According to DD-PBE0 on HSE06 geometries, calcium incorporated on the gallium sublattice paired with magnesium incorporated on the gallium sublattice in wurtzite gallium(III) nitride in P6₃mc (charge -1, spin 1/2, about Cs symmetry, nucleus: Ga with 4 N at 1.94 to 1.95 Å, 3.35 Å from the atom with the most spin) has a ⁶⁹Ga quadrupole coupling constant of 3.98 MHz and a net spin within the atom's Voronoi cell of -0.002 electrons.